Task: estimate the DFT-r2SCAN result for CmHSe (P6̄m2).
Answer: electron eff. mass (ab plane) 0.38 m₀ and electron effective mass along c 0.84 m₀